At the r²SCAN level, the 12 O atoms (those within 4 Å of the defect) at interstitial H (charge -1; as H on metal; nearest metals Ga at 1.5 Å, Ga at 2.3 Å, Ga at 2.9 Å, Ga at 3.3 Å and In at 3.4 Å) in amorphous ternary oxide containing indium and gallium in a mole ratio of 1 to 5 (remark: not checked against measurements; a learned potential made the glass; usually not the lowest form at this charge; without the cell's charged background, about 0.2 eV higher per unit of positive charge) shows a mean initial-state chemical shift in O 1s binding energy with respect to the same sites in the defect-free host of -0.08 eV. According to r²SCAN, the 15 O atoms (those within 4 Å of the defect) at an O vacancy holding two H (charge 0; as two H on metals; the missing O was bonded to 2 In and 2 Zn; nearest metals Zn at 2.1 Å, In at 2.3 Å, In at 2.5 Å, In at 3.0 Å and Zn at 3.3 Å) in amorphous In-Zn oxide (In:Zn = 2:1) (remark: not checked against measurements; a learned potential made the glass; includes a lasting rearrangement of the glass) has a mean initial-state chemical shift in O 1s binding energy with respect to the same sites in the defect-free host of -0.06 eV. According to r²SCAN, the 12 O atoms (those within 4 Å of the defect) at interstitial H (charge -1; as H on metal; nearest metals Ga at 1.6 Å, Zn at 2.2 Å, Zn at 2.6 Å, Ga at 3.1 Å and Ga at 3.2 Å) in amorphous In-Ga-Zn oxide (In:Ga:Zn = 1:2:1) (remark: not checked against measurements; a learned potential made the glass; usually not the lowest form at this charge; includes a lasting rearrangement of the glass; without the cell's charged background, about 0.2 eV higher per unit of positive charge) has a mean initial-state chemical shift in O 1s binding energy with respect to the same sites in the defect-free host of -0.19 eV. At the r²SCAN level, the 10 non-hydroxyl O atoms (those within 4 Å of the defect) at interstitial H (charge -1; as a hydroxyl; nearest metals Ga at 2.4 Å, Ga at 2.5 Å, Ga at 2.8 Å, In at 2.9 Å and In at 3.2 Å) in amorphous ternary oxide containing indium and gallium in a mole ratio of 1 to 2 (remark: not checked against measurements; a learned potential made the glass; metals trap two of the electrons, and in HSE06 such forms are almost never as stable as charge +1; includes a lasting rearrangement of the glass; without the cell's charged background, about 0.2 eV higher per unit of positive charge) shows a mean initial-state chemical shift in O 1s binding energy with respect to the same sites in the defect-free host of -0.13 eV.